First-principles data

When Al substituting for In (3-fold site) in In3Se4 (space group R-3m) (1 in 12) is calculated with r2SCAN+D3(BJ), the density of states N(E) averaged over approximately EF ± 0.4 eV is 0.164 states/eV per atom.
When a Si(C) center in Cr23C6 (space group Fm-3m) (1 out of 6) is calculated with SCAN, the density of states N(E) averaged over approximately EF ± 0.4 eV is 0.823 states/eV per atom.
When a neutral Zr-on-Pd antisite in ZrIrPdAl (space group F-43m) (32-atom cell) is calculated with r2SCAN, the density of states N(E) averaged over approximately EF ± 0.4 eV is 0.579 states/eV per atom.
We ran r2SCAN+SOC on WPt9In2 (space group P4/mmm) and found that its density of states N(E) averaged over approximately EF ± 0.4 eV is 0.482 states/eV per atom.